V_O in a-In-Ga-Zn-O (In:Ga:Zn = 3:2:1), 174-atom cell, configuration 2 by HISS + transition-state theory with r2SCAN prefactors (remark: a learned potential made the glass; not checked against measurements; the highest saddle's energy is only estimated; corrected for the glass's own relaxation) → E_a(D) of the defect (q = +2, 100–400 °C) 1.69 eV, log10 of the diffusion prefactor in cm²/s (charge +2, 100 to 400 °C) 0.3
amorphous SiO2 with 4.1 OH per 100 Å² of surface, (dimethylamino)trimethylsilane adsorbed, surface cell area 1.45 nm² by transition-state theory on r2SCAN+rVV10 (remark: not checked against measurements; one patch of a glass that a learned potential made; the slab has a lower form) → Arrhenius E_a for molecular desorption at 250 °C 1.00 eV, log10 of the frequency factor for molecular desorption in s⁻¹ at 250 °C 18.4, decadic logarithm of the molecular desorption rate constant in s⁻¹ at 150 °C 6.5, decadic logarithm of the molecular desorption rate constant in s⁻¹ at 250 °C 8.8, decadic logarithm of the molecular desorption rate constant in s⁻¹ at 350 °C 10.3, decadic logarithm of the molecular desorption rate constant in s⁻¹ at 450 °C 11.4
gas-phase reaction InMe2(iBu) → InMe2 + iBu by a collision-limit estimate on ωB97M-V//PBE0-D3(BJ) (remark: not checked against measurements) → log10 of an upper bound on the high-pressure rate constant in s⁻¹ at 200 °C -8.5, log10 of an upper bound on the high-pressure rate constant in s⁻¹ at 300 °C -3.5, log10 of an upper bound on the high-pressure rate constant in s⁻¹ at 400 °C 0.0
dissociation of adsorbed SiH3SiH2 into adsorbed SiH3 and SiH2 on the Si-terminated CoSi2(111) surface by r2SCAN+rVV10//rev-vdW-DF2 (remark: the same calculation in rev-vdW-DF2 missed its lab check; a bond is so stretched that an adsorbate may be little more than its pieces; no saddle was found on the path) → ΔE_max of the proposed path vs. adsorbed reactant 0.05 eV
electrode reaction [CoCl2(H2O)4]⁺ + e⁻ = [CoCl2(H2O)4] in aqueous solution by ωB97M-V/SMD//B3LYP-D4 with 12 explicit outer waters (remark: the method's mean absolute error on like measurements is 0.19 V) → standard reduction potential vs. SHE 1.83 V
amorphous In-Zn oxide (In:Zn = 1:5), Zn atom (neighbours O at 1.97, 2.11, 2.21 and 2.41 Å; H at 1.62 Å; nearest metal Zn at 2.70 Å; 1.62 Å from the defect) at interstitial H (charge -1; as H on metal; nearest metals Zn at 1.6 Å, In at 2.1 Å, Zn at 2.6 Å, Zn at 3.2 Å and Zn at 3.2 Å) by r2SCAN ΔSCF (remark: not checked against measurements; a learned potential made the glass; usually not the lowest form at this charge; without the cell's charged background, about 0.2 eV higher per unit of positive charge) → Zn 2p core-level binding energy shift relative to the Zn average in the defect-free film 0.67 eV
gaseous MoO(Me-amd), name: (N,N'-dimethylacetamidinato)oxomolybdenum by r2SCAN-D4//ωB97X-D3(BJ) (remark: not checked against measurements) → first vertical ionization energy 6.69 eV, adiabatic IP 6.46 eV, electron affinity (vertical) 0.22 eV
Sc-doped tetragonal (P42/nmc) Hf0.5Zr0.5O2 with Sc on 6.25% of cation sites and compensating vacancies on 1.56% of O sites, -2% biaxial strain relative to the polar phase's (001) plane, lowest-energy orientation for this phase, one Hf15Zr15Sc2O63 SQS cell by DFT-r2SCAN (remark: the same calculation in r2SCAN+rVV10 missed its lab check) → relative energy with respect to the ferroelectric Pca2_1 film 31.2 meV per formula unit